DFT results

| compound | symmetry | case | theory | net spin moment [μB per atom] |
|---|---|---|---|---|
| hexagonal RbVCl3 | P63/mmc, no. 194 | +2.25% biaxial strain in the (0001) plane | GGA-PBEsol | 0.6 |